1. tetragonal ordered Y₃HgAl₀.₅In₁.₅ (I4mm): HISS mean density of states in a window of roughly ±0.4 eV centred on E_F 0.459 states/eV per atom